Task: estimate the r²SCAN result for the (20-3) surface of Ba15MnO4F24 [Cm].
Answer: surface energy 0.38 J/m²

Task: estimate the r²SCAN result for PuAl2Ge [P4/mmm].
Answer: largest atomic moment 4.95 μB, magnetisation 0.00 T, size of the spin polarisation at Fermi level 0.00 % and lead of parallel spins over the best other order -269 meV per magnetic atom

Task: estimate the r²SCAN result for Sr2SnSe3F2 [Pnma].
Answer: density 5.14 g/cm³, energy above competing phases -10 meV/atom and cohesive energy 4.38 eV/atom

Task: estimate the r²SCAN result for Al2Sn2O7 [C2/c].
Answer: volume 12.9 Å³ per atom

Q: What does r²SCAN give for BaSm4Si3O12Se [P-6]?
A: The volume is 14.0 Å³ per atom.

Task: estimate the r2SCAN+rVV10 result for AgCuAl2Te4 [I-4].
Answer: formation energy -0.39 eV per atom

Task: estimate the r2SCAN+rVV10 result for cubic BAs(311) [F-43m] (remark: may be polar).
Answer: surface energy 2.14 J/m²

Task: estimate the an optimally tuned hybrid with spin-orbit coupling result for YP5 [P21/m].
Answer: calculated band gap 0.67 eV

Task: estimate the r2SCAN+rVV10 result for Sc2BiSe [P63/mmc].
Answer: bulk modulus 76 GPa

Task: estimate the r²SCAN result for LiPbF3 [R3c].
Answer: volume 12.3 Å³ per atom

Q: What does r²SCAN give for Ag2BeSiTe4(001) [I-42m]?
A: The surface energy is 0.38 J/m².

Task: estimate the r2SCAN+rVV10 result for Cu5(NH3)4(CN)6 [P21/c].
Answer: density 2.62 g/cm³, energy above competing phases 170 meV/atom and cohesive energy 4.36 eV/atom

Q: What does r²SCAN give for Mg2Ge3O8 [C2/m]?
A: The density-of-states mass of the electrons is 0.35 mₑ, the density-of-states mass of the holes is 11.08 mₑ, the electrons' least distance to the next band, among the states near their edge is 3.01 eV, the electron mass in the lightest direction is 0.32 mₑ, the electron mass in the heaviest direction is 0.43 mₑ and the distance from the electrons' edge to the other spin's is 0.00 eV.

Q: What does r²SCAN give for Na2CaSi4 [R-3m]?
A: The volume is 24.5 Å³ per atom.

Q: What does r²SCAN give for CuBe4Al(100) [F-43m]?
A: The surface energy is 1.81 J/m².

Task: estimate the r²SCAN result for HfAu5 [C2/m].
Answer: shear modulus 31 GPa and Young's modulus 87 GPa

Q: What does r2SCAN+rVV10 give for Y4BeI5 [C2/m]?
A: The shear modulus is 20 GPa and the Young's modulus is 49 GPa.

Q: What does r2SCAN+rVV10 give for Rb3In2Bi3 [Cmcm]?
A: The magnetic moment is 0.00 μB per atom.

Task: estimate the r²SCAN result for BaMo(AsO4)2 [C2/m].
Answer: bulk modulus 58 GPa

Task: estimate the r2SCANh result for Al7SbTe16O44 [P1].
Answer: formation energy -1.63 eV per atom

Q: What does r2SCANh give for ordered CuGa0.9375Al0.0625TeS [P1]?
A: The formation energy is -0.55 eV per atom.

Task: estimate the r²SCAN result for MnNi4(110) [I4/m].
Answer: surface energy 2.38 J/m²

Q: What does r²SCAN give for Y3ZnGa2 [P-3m1]?
A: The magnetic moment is 0.00 μB per atom.

Task: estimate the DD-RSH-CAM with spin-orbit coupling result for HP-Bi2O3 [P31c].
Answer: calculated band gap 2.97 eV
Experiment gives Bi2O3 (P21/c) a band gap of 2.9 eV.

Q: What does r2SCAN+rVV10 give for RbLiHPO3 [C2]?
A: The density is 3.03 g/cm³, the energy above competing phases is -1 meV/atom and the cohesive energy is 4.53 eV/atom.

Q: What does r2SCAN+rVV10 give for Te2O3F2 [P-1]?
A: The formation energy is -1.57 eV per atom.

Task: estimate the G0W0@r2SCAN (with r2SCAN's spin-orbit coupling added) result for ordered BeSnAs1.5P0.5 [C2].
Answer: calculated least direct gap by G0W0 with spin-orbit coupling 1.64 eV and calculated excess of the least direct gap over the band gap by G0W0 with spin-orbit coupling 0.15 eV

Task: estimate the r²SCAN result for Cu7Ge3 [C2/m].
Answer: shear modulus 35 GPa and Young's modulus 97 GPa

Q: What does G0W0@r2SCAN, with the vacuum from r2SCAN give for cubic perovskite LaAlO3(110) (remark: about 1.4 eV less on a face of like energy; the crystal distorts in a learned potential)?
A: The electron affinity by G0W0 at the most stable face is 2.45 eV and the ionisation energy by G0W0 at the most stable face is 7.77 eV.

Task: estimate the r2SCAN+rVV10 result for the neutral Ga vacancy in AgCdGaTe3 [Cc].
Answer: change of the net moment by a vacancy 1.22 μB

Q: What does r²SCAN give for ScGeO(102) [P4/nmm]?
A: The work function is 3.85 eV.

Q: What does r2SCAN+rVV10 give for Ca2BiFeS5 [Pnma]?
A: The density is 4.11 g/cm³, the energy above competing phases is 127 meV/atom and the cohesive energy is 4.29 eV/atom.